Simulation summary

At the transition-state theory on optB88-vdW//r2SCAN+rVV10 level, the reaction O-H* + ZrCp(NMe2)3 → O-Zr(C5H5)(NMe2)2* + HNMe2 (ZrCp(NMe2)3 = (cyclopentadienyl)tris(dimethylamido)zirconium) at a full inhibitor layer of aniline (bound by aniline + OH* → C6H6N* + H2O; 4.2 per nm²) on amorphous HfO2 with 6.7 OH per nm² (1.19 nm² cell, gas at 10 Pa) (remark: not checked against measurements; a surface atom is drawn up, over an unknown barrier; from a constrained structure, not a true saddle; one patch of a glass that a learned potential made; with estimated vibrations) shows a Arrhenius activation energy of the reaction from the adsorbed state (250 °C) of 1.91 eV, a log10 of the rate constant of the reaction from the adsorbed state in s⁻¹ (250 °C) of -8.7, a log10 of the reverse rate constant in s⁻¹ (250 °C) of 11.4 and a log10 of the reaction probability per collision (250 °C) of -19.6.